Simulation summary

According to r2SCAN meta-GGA, NbTa2ZrHfC5 (Imm2) (under biaxial strain of +3% in the (001) plane, other dimensions fixed) has a N(E) within ~0.2 eV of E_F of 0.307 states/eV per atom, a total energy per atom referenced to zero strain of 43.99 meV/atom and a mean in-plane normal stress in the tension-positive convention of 18.72 GPa.

At the AM05 level, Cu3Au (Pmm2) shows a computed bandgap of 0.00 eV. Measurements on Cu3Au (Fm-3m) find a band gap of 0 eV (a metal, no gap).